Simulation summary

1. the aqueous cleavage of the Si-O bond of Si(OSiH3)(OH)2-OSiH3 (a cluster model of SiO2) by water (helped by HF), 3 further explicit waters, etchant at 1 mol/L, associative path: ωB97M-V/C-PCM//B3LYP-D4 (remark: this method missed its lab check) maximum Gibbs energy rise from the reactants or any minimum to a later transition state at 25 °C 98.1 kJ mol⁻¹, log10 of the per-bond transition state theory rate in s⁻¹ at 25 °C in 1 M etchant -4.4
2. F at an interstitial site in amorphous In-Ga-Zn oxide (In:Ga:Zn = 2:2:1 at. ratio), fluoride site in the -1 state, cation–F distances 2.18 Å (In), 2.22 Å (Ga), 2.46 Å (In), EF at the CB edge, vs. ½F₂: HISS (remark: a learned potential made the glass; not checked against measurements; one site in one model) E_form, charge state -1 -3.79 eV
3. Ti2N (P42/mnm), O migration by the interstitial mechanism, at the highest saddle for diffusion in three dimensions, O next to 6 Ti, host N displaced off the lattice sites: r2SCAN q_Bader(O) -1.41 e, Bader atomic volume of oxygen 10.2 Å3
4. 4H-SiC (P63mc), interstitial Ti, net spin 1 μB at charge +3 and 2 μB at charge +2: HISS generalized coordinate change ΔQ, charge states +3/+2 1.11 amu^½ Å, maximum atomic displacement between charge states +3 and +2 0.12 Å
5. hydroxylated wurtzite ZnO(0001) with 5.6×10¹⁴ cm⁻² bridging OH groups, reaction O-H* + Hf(NMe2)4 → O-Hf(NMe2)3* + HNMe2 (first ligand exchange), slab model with a 1.08 nm² lateral cell: r2SCAN+rVV10 (remark: the polar slab has an unscreened field) ZPE correction to the activation barrier, relative to the adsorbed state -0.10 eV, ZPE correction to the apparent activation barrier, measured from the separated reactants -0.09 eV, zero-point vibrational energy (ZPVE) correction to the adsorption energy of the reactant before it reacts 0.00 eV, ZPE contribution to the overall reaction energy, with reactants and products both at infinite separation 0.07 eV
6. HfN (Fm-3m), interstitial Mo: r2SCAN (remark: not checked against measurements) Mo defect formation energy (reference: elemental bulk Mo) 10.55 eV
7. thermal ALD of NiAl on Al/Ni-terminated NiAl(110) from Ni(CH2CHCH2)Cp, then Al(CH3)3, then H2, doses: 10 Pa for 2 s then 100 Pa for 10 s then 100 Pa for 10 s, with 5 s purges: a mean-field microkinetic model on r2SCAN+rVV10//rev-vdW-DF2 (worse than guessing on published processes) (remark: this model missed its lab check; the model has no sink for the precursor's carbon, so any that stays limits growth; self-limited growth, off the film's composition, with solid C favoured) net Al atom uptake per ALD cycle at 200 °C 0.95 atoms/nm², net Ni atom uptake per ALD cycle at 200 °C 0.63 atoms/nm², net Al atom uptake per ALD cycle at 300 °C 1.7 atoms/nm², net Ni atom uptake per ALD cycle at 300 °C 0.59 atoms/nm², net Al atom uptake per ALD cycle at 400 °C 9.5 atoms/nm², net Ni atom uptake per ALD cycle at 400 °C 0.69 atoms/nm²
8. gaseous InH2, name: indium dihydride: binary-encounter-Bethe (BEB) theory on Hartree-Fock orbitals with an ωB97M-V threshold (remark: not checked against measurements) total electron impact ionisation cross-section at 50 eV 5.31 Å², total electron impact ionisation cross-section at 70 eV 5.38 Å², total electron impact ionisation cross-section at 100 eV 5.10 Å², total electron impact ionisation cross-section at 200 eV 4.05 Å², total electron impact ionisation cross-section at 500 eV 2.47 Å², total electron impact ionisation cross-section at 1000 eV 1.54 Å²